Simulation summary

[ωB97X-D3(BJ)] gaseous TiH⁻, triplet, anion of: titanium monohydride: Ti-H distance = 1.869 Å
[binary-encounter-Bethe (BEB) theory on Hartree-Fock orbitals with an ωB97M-V threshold] gaseous BMe2(SMe), name: (methanethiolato)dimethylborane (remark: not checked against measurements): peak total electron-impact ionization cross section = 14.2 Å², electron energy at the peak of the ionization cross section = 70 eV
[r2SCAN ΔSCF on r2SCAN+rVV10 geometries] α-cristobalite SiO2(101) with 4.9 single silanols per nm², C atom (in C8H19MoN2O; bonded to 3 H and C; one of 6 alike) of the adsorbed product of the step O-Mo(NtBu)2(NMe2)* + H2O → O-Mo(NtBu)2(OH)* + HNMe2 (earlier: Mo(NtBu)2(NMe2)2 binds at O-H and loses NMe2 as HNMe2), coverage 0.61 per nm² (remark: not checked against measurements; the product may have lower forms): core-level C 1s binding-energy shift (relative to C bonded to 3 H and C in gaseous Mo(NtBu)2(NMe2)2) = 0.25 eV, initial-state part of the C 1s shift (relative to C bonded to 3 H and C in gaseous Mo(NtBu)2(NMe2)2) = 0.79 eV, final-state (screening) part of the C 1s shift (relative to C bonded to 3 H and C in gaseous Mo(NtBu)2(NMe2)2) = -0.54 eV
[transition-state theory on rev-vdW-DF2//r2SCAN+rVV10] OH-terminated amorphous Al₂O₃ (7.2 OH nm⁻²), MoCl5 adsorbed on a full inhibitor layer of hexanethiol (bound by HexSH + OH* → C6H13S* + H2O; 4.5 per nm²), less one molecule per cell,, surface cell area 1.11 nm² (remark: not checked against measurements; one patch of a glass that a learned potential made; the slab has a lower form; with estimated vibrations): Arrhenius activation energy of molecular desorption (400 °C) = 0.57 eV, log10 of the rate constant of molecular desorption in s⁻¹ (250 °C) = 11.0, log10 of the rate constant of molecular desorption in s⁻¹ (400 °C) = 12.3, log10 of the rate constant of molecular desorption in s⁻¹ (550 °C) = 13.1
[r2SCAN+rVV10] partially Cl-substituted Si(100)-(2×1):H (one H per dimer atom, 5.1 H nm⁻² exchanged for Cl), 1.18 nm² supercell (remark: this method missed its lab check on level shifts): highest occupied level of the slab (relative to vacuum) = -6.06 eV, lowest unoccupied level of the slab (relative to vacuum) = -4.72 eV
[rev-vdW-DF2//r2SCAN+rVV10] fluorinated monoclinic ZrO2(-111), with 18.0 F per nm², reaction Zr* + 4 F* + 2 SiH4(g) → Zr vacancy + ZrH2F2(g) + 2 SiH3F(g) at a top Zr atom (originally bonded to already come out onto the surface, 6.4 Å from its site, and has 6 F), in a rebuilt form of the surface, 1.33 nm² cell (remark: r2SCAN+rVV10 missed its lab check on which materials etch; the surface has many rebuilt forms, and lower ones may exist; the surface is metastable, as it has a lower form): overall reaction energy per atom removed = 4.36 eV
[rev-vdW-DF2] O at a subsurface interstitial site of Ru(0001), O areal density 1.7 nm⁻², energetically preferred site between 2.15 and 4.3 Å deep: height of O above the clean surface's top atoms = -2.68 Å, distance from O to the nearest Ru = 1.88 Å, Bader charge of O = -0.91 e
[transition-state theory on ωB97M-V//r2SCAN+rVV10] monoclinic ZrO₂(1̄11), hydroxylated (4.5 bridging OH per nm²), reaction Zr(NMe2)4 → Zr(NMe2)3* + NMe2* (Zr(NMe2)4 = tetrakis(dimethylamido)zirconium) at a full inhibitor layer of (dimethylamino)trimethylsilane (bound by SiMe3(NMe2) + H* → SiC3H9* + C2H7N; 3.0 per nm²), surface cell area 1.33 nm², p = 10 Pa (remark: not checked against measurements; a higher saddle may lie on the way; from a constrained structure, not a true saddle; with estimated vibrations): Arrhenius activation energy of the reaction from the adsorbed state (250 °C) = 3.27 eV, log10 of the rate constant of the reaction from the adsorbed state in s⁻¹ (250 °C) = -24.7, log10 of the reaction probability per collision (250 °C) = -37.0
[DFT-r2SCAN] hcp Ru(0001) / 7 atomic planes of Ta-terminated rock-salt TaN(111) / 3 atomic planes of hcp Ru(0001) / fcc Cu(111) junction, listed from the bottom up, matched at 12:9:12:13 surface cells, strained by up to 1.4%, each crystal's close-packed rows turned from the last one's by 30° then 30° then 16° (remark: an idealized interface; a lower structure may exist): interlayer spacing (between the lower Ru and the TaN) = 2.23 Å, shortest Ru-N distance (between the lower Ru and the TaN) = 3.68 Å, shortest Ru-Ta distance (between the lower Ru and the TaN) = 2.46 Å
[B2GP-PLYP-D3(BJ)//ωB97X-D3(BJ)] gas-phase dissociative electron attachment e⁻ + Et2S → CH3CH2SCH2CH2 + H⁻, parent molecule: diethyl sulfide (remark: not checked against measurements): thermochemical threshold energy at 0 K = 3.65 eV
[scalar-relativistic MP2] pair of neutral H and O atoms in vacuum, lowest-energy state found, zero impact parameter, as a function of c.m. collision energy (remark: not checked against measurements): distance of closest approach (at 1 eV) = 0.656 Å, distance of closest approach (at 3 eV) = 0.623 Å, distance of closest approach (at 10 eV) = 0.546 Å, distance of closest approach (at 30 eV) = 0.4371 Å, distance of closest approach (at 100 eV) = 0.2955 Å, distance of closest approach (at 300 eV) = 0.172 Å
[LC-ωPBE-D3(BJ)/SMD//B3LYP-D4] aqueous-phase Si–N bond breaking by HCl in silicon nitride modeled by the SiF₃-NHSiH₃ cluster, with 3 extra waters treated explicitly, 1 mol L⁻¹ preassembled etchant, via an associative path other than the lowest path identified (remark: this method missed its lab check; ωB97M-V's Si-N barriers are far below those from measured etch rates): Gibbs energy barrier at 25 °C (largest rise from the reactants or any minimum reached first) = 67.2 kJ/mol